Compound; System; Method; Remark; E_a(from adsorbed state, 250 °C) in the Arrhenius rate law [eV]; Decadic logarithm of the rate coefficient in s⁻¹ for reaction out of the adsorbed state at 250 °C; log10 of the reaction probability per surface collision at 250 °C
amorphous SiO2 film surface with an areal OH density of 4.1/nm²; "reaction [C2H2N3]* + Ru(EtCp)2 → EtCp* + [C2H2N3]Ru(EtCp) (Ru(EtCp)2 = bis(ethylcyclopentadienyl)ruthenium) at a full inhibitor layer of 1,2,4-triazole (bound by triazole + OH* → C2H2N3* + H2O; 3.4 per nm²), in-plane cell area 1.45 nm², pressure of the gas 10 Pa"; transition-state theory on HSE06-D3(BJ)//r²SCAN+rVV10; "not checked against measurements; a higher saddle may lie on the way; from a constrained structure, not a true saddle; one patch of a glass that a learned potential made; the slab has a lower form; with estimated vibrations"; 3.41; -21.8; -33.2